Computed values

## As4Ca3Ni4 (Immm)
r2SCAN, from the optical spectrum results
intraband plasma frequency: 2.98 eV

## HgMn2Te4 (Fd-3m)
r2SCAN, from the optical spectrum results
intraband plasma frequency: 2.43 eV

## C3Ti2V2 (C2/m)
r2SCAN, from the optical spectrum results
intraband plasma frequency: 3.42 eV

## CuRhZr (Cmcm), wavelength: 633, thickness: 10
PBEsol, from the optical spectrum results
intraband plasma frequency: 3.97 eV

## bcc Sb
r2SCAN+rVV10, from the optical spectrum results
intraband plasma frequency: 11.67 eV

## Sm3NiSi2 (Pnma), wavelength: 633, thickness: 10
PBEsol, from the optical spectrum results
intraband plasma frequency: 1.59 eV

## CoGeMn (Pnma)
r2SCAN, from the optical spectrum results
intraband plasma frequency: 2.93 eV

## Zr4AlGe (I422)
r2SCAN, from the optical spectrum results
intraband plasma frequency: 3.18 eV

## Hf4OZn2 (C2/m)
r2SCAN, from the optical spectrum results
intraband plasma frequency: 4.00 eV

## VNi2P3 (Pnma)
r2SCAN, from the optical spectrum results
intraband plasma frequency: 1.80 eV

## keithconnite (Pd20Te7)
r2SCAN, from the optical spectrum results
intraband plasma frequency: 2.30 eV

## Ca2MgPd2 (Immm), wavelength: 633, thickness: 10
PBEsol, from the optical spectrum results
intraband plasma frequency: 4.98 eV

## CoFeHo (Imma)
r2SCAN, from the optical spectrum results
intraband plasma frequency: 3.57 eV

## Ho5Tl4 (P6_3/mcm)
r2SCAN, from the optical spectrum results
intraband plasma frequency: 2.15 eV

## BaPtGe3 (I4mm)
r2SCAN, from the optical spectrum results
intraband plasma frequency: 4.67 eV

## CLa4O3 (Cmmm)
r2SCAN, from the optical spectrum results
intraband plasma frequency: 4.70 eV